Simulation summary

Compound, Case, Method, Remark, Segregation energy from substitutional solution in the TiN bulk (negative when the solute is bound) [eV]
Si substituting for Ti at the Σ3 (112)[1-10] symmetric tilt grain boundary in rock-salt TiN, "substituting on the most open Ti site, one solute atom per 0.88 nm²", r²SCAN, not checked against measurements, 0.61